compound & case & theory & remark & partial charge of the reacting O atom at the transition state from Bader analysis [e] & partial charge of the reacting H atom at the transition state from Bader analysis [e] & partial charge of the reacting Mo atom at the transition state from Bader analysis [e] & partial charge of the reacting C atom at the transition state from Bader analysis [e] \\
\hline
a-SiO2 with an OH site density of 4.1 sites/nm² & reaction O-H* + Mo(C6H6)2 → O-Mo(C6H6)(C6H6·H)* at a full inhibitor layer of (dimethylamino)trimethylsilane (bound by SiMe3(NMe2) + H* → SiC3H9* + C2H7N; 2.8 per nm²), 1.45 nm² periodic slab model & r²SCAN+rVV10 & a spectator ligand has slipped on or left its metal; one patch of a glass that a learned potential made; the slab has a lower form & -1.49 & 0.29 & 1.28 & -0.20 \\